Calculated properties

At the HSE06 level, a pair made of aluminum incorporated on the hafnium sublattice and silicon incorporated on the hafnium sublattice in monoclinic hafnium(IV) oxide (remark: the host may rearrange around Al_Hf–Si_Hf(+2)) shows a net spin moment at charge +2 of 3 μB.